compound & case & theory & remark & binding energy E$_{b}$ of the zinc 2p3/2 level with respect to the vacuum level of the surface without adsorbates (calibrated to one measured line) [eV] \\
\hline
bare non-crystalline InGaZnO$_{4}$ & surface Zn atom (bonded to 3 O, and to Cl of the adsorbate; 1.7 Å below the adsorbate-free surface's top heavy atom) beside reacted SiHCl3 (split into Cl2HSi (on O and Zn) and Cl (on Ga)), coverage = 0.86/nm2 & HSE06 ΔSCF on r²SCAN+rVV10 geometries & its lab check passed, but had no case like this; one small patch, and a learned potential made the glass; its calibration, in a metal, may not carry over; other products may be lower & 1027.78 \\